{"compound": "amorphous Ga₂O₃", "system": "Ga atom (bonded to 4 O; 3.69 Å from the defect) at an O vacancy (charge +2; the missing O was bonded to 3 Ga; nearest metals Ga at 2.1 Å, Ga at 2.4 Å, Ga at 3.0 Å, Ga at 3.2 Å and Ga at 3.5 Å)", "method": "LAK on r2SCAN geometries", "remark": "such values missed their lab check; a learned potential made the glass; the structure isn't a minimum in HSE06; includes a lasting rearrangement of the glass; the sign means little, as η is near 1", "⁷¹Ga quadrupole coupling constant (C_Q) [MHz]": -15.6}
{"compound": "decomposition of surface-bound SiBr₂N(CH₃)₂ to surface-bound N(CH₃)₂ and SiBr₂ on silicon-terminated C54-TiSi₂(111)", "method": "harmonic transition-state theory on rev-vdW-DF2", "remark": "this method missed its lab check on barriers", "decadic logarithm of the forward rate coefficient in s⁻¹ at 200 °C": 7.0, "decadic logarithm of the forward rate coefficient in s⁻¹ at 300 °C": 8.2, "decadic logarithm of the forward rate coefficient in s⁻¹ at 400 °C": 9.0, "log10 kb (s⁻¹ per site, unit coverages) at 300 °C": 10.4}
{"compound": "N₂H₄* on O-precovered Mo(110), 10.7 O nm⁻²", "system": "A = 1.12 nm²", "method": "rev-vdW-DF2", "remark": "the layer has a lower arrangement that the search missed", "net atoms-in-molecules (AIM) charge of the adsorbate [e]": 0.26, "change in work function due to adsorption [eV]": -1.23, "largest harmonic frequency of the adsorbed species [cm⁻¹]": 3388}
{"compound": "Heusler Ni₂TiSn", "system": "r2SCAN-relaxed structure", "method": "PBEsol + Boltzmann transport with a constant relaxation time", "remark": "the same calculation in r2SCAN missed its lab check on Hall coefficients for a constant mean free path; the lattice has imaginary phonons at 295 K in one or more functionals", "initial slope dρ_H/dB of the ordinary Hall resistivity at 295 K (negative if electron-like) [×10⁻¹⁰ m³/C]": 1.75}
{"compound": "gas-phase dissociation tBuOH → CH3C(CH2)(CH3)OH + H", "system": "parent molecule: tert-butanol", "method": "r2SCAN-D4//ωB97X-D3(BJ)", "remark": "not checked against measurements", "bond cleavage energy at 0 K [eV]": 4.12}
{"compound": "HfZrO₄", "space_group": "Pc, monoclinic", "system": "pair made of an O vacancy and an interstitial H atom, polar orthorhombic phase, Hf and Zr in alternate (001) planes, charge +1, on the O site with 2 Hf at 2.04 to 2.14 Å and 1 Zr at 2.17 Å, atom: O with 2 Hf at 2.10 to 2.31 Å and 2 Zr at 2.17 to 2.23 Å, 2.4 Å from the defect", "method": "PBEsol ΔSCF on r2SCAN geometries", "remark": "such values missed their lab check; the H fills the vacancy", "oxygen 1s core-electron binding energy minus its value at the same site in the defect-free lattice [eV]": 0.26, "O 1s core-level binding energy shift relative to the average over O sites in the perfect crystal [eV]": 0.49}
{"compound": "adsorbed CCHO on Ir(211)", "method": "RPBE//rev-vdW-DF2", "remark": "the same calculation in rev-vdW-DF2 missed its lab check", "formation energy (gas-phase references: CH₄, H₂O, H₂) [eV]": 3.15}
{"compound": "bimolecular oxidative-addition reaction between Ru(CO)₄(g) and H₂O(g) producing RuH(OH)(CO)₄(g)", "method": "CCSD(T)//ωB97X-D3(BJ)", "remark": "the same calculation in ωB97M-V missed its lab check on transition metals' reaction enthalpies", "enthalpy change of the reaction at 298 K [kJ mol⁻¹]": -30.1}
{"compound": "the gas-phase abstraction HfCl4 + CH3 → HfCl3 + CH3Cl", "method": "PW6B95-D3(BJ)//ωB97X-D3(BJ)", "remark": "the same calculation in ωB97M-V missed its lab check on transition metals' reaction enthalpies; strong spin-orbit coupling is left out", "enthalpy change of the reaction at 298 K [kJ mol⁻¹]": 144.0}
{"compound": "the reaction W(OH)Cl4* → WCl4* + OH* on Si-terminated tetragonal WSi2(112)", "method": "RPBE//rev-vdW-DF2", "remark": "the surface itself rearranges; a reactant or product has no intact minimum", "energy barrier for the surface reaction from the adsorbed initial state [eV]": 0.22}
{"compound": "SiCH₃ adsorbed on Si-terminated t-MoSi₂(112)", "method": "rev-vdW-DF2", "remark": "this method missed its lab check; the surface itself rearranges", "formation energy (gas-phase references: CH₄, SiH₄, H₂) [eV]": -0.17}
{"compound": "gaseous HfCp2H", "system": "name: bis(cyclopentadienyl)hydridohafnium", "method": "ωB97X-D3(BJ)", "Hirshfeld charge q(Hf) [e]": 0.35, "Hirshfeld charge of each Cp ring [e]": -0.07, "Hirshfeld partial charge on the terminal hydrogen bound to the central hafnium [e]": -0.22, "Hirshfeld spin density on Hf": 0.72, "Hirshfeld spin population on each cyclopentadienyl ligand": 0.14, "Hirshfeld spin on the terminal H bound directly to the central Hf": 0.00}
{"compound": "Al2La", "space_group": "Fd-3m", "method": "PBEsol + defect scattering theory", "remark": "not checked against measurements; this defect holds the excess only above a site fraction of about 4e-11 at 400 °C", "Δρ0/Δc for excess Al incorporated as off-centre Al_La, c in at.%, c → 0 [μΩ·cm]": 35.2}
{"compound": "amorphous SiO₂ with an amorphous Al₂O₃ overlayer", "system": "Al atom (bonded to 4 O at 1.74 to 1.77 Å; 5.4 Å into the amorphous Al2O3 from the interface) in a stack", "method": "r2SCAN ΔSCF on HSE06 geometries", "remark": "atoms' shifts narrowly missed their lab check; one small model of the interface; the frozen core made Al's shifts 12% off in test molecules", "Al 2p BE shift (reference: mean peak position inside the amorphous Al₂O₃ film) [eV]": -0.62}
{"compound": "dissociative electron capture by gaseous CoF₂Cl to give CoF₂ + Cl⁻", "method": "B2GP-PLYP-D3(BJ)//ωB97X-D3(BJ)", "remark": "not checked against measurements", "thermodynamic threshold (T = 0 K) [eV]": -1.80}
{"compound": "bare Ru(0001)", "system": "reaction [C2H2N3]H* + Hf(NMe2)4 → [C2H2N3]Hf(NMe2)3* + HNMe2 (Hf(NMe2)4 = tetrakis(dimethylamido)hafnium) at a full inhibitor layer of 1,2,4-triazole (bound by triazole → C2H3N3*; 3.8 per nm²), less one molecule per cell,, 1.57 nm² cell, gas at 10 Pa", "method": "transition-state theory on r2SCAN+rVV10", "remark": "not checked against measurements; from a constrained structure, not a true saddle; the separated products may be too high; the top may be a constrained point on the way into the layer; with estimated vibrations", "log10 of net reaction events per site per second at 150 °C, disregarding competing reactions": 4.1, "log10 of net reaction events per site per second at 250 °C, disregarding competing reactions": 3.7, "log10 of net reaction events per site per second at 350 °C, disregarding competing reactions": 2.3}